[r²SCAN+rVV10] one Mg atom on free-standing monolayer 1T-HfSe2 with two Se vacancies, one in each face and as close as they can be, where it lands (remark: the spin state depends on the k-mesh): Mg magnetic moment (Hirshfeld) = 0.00 μB, total spin magnetic moment = 0.0 μB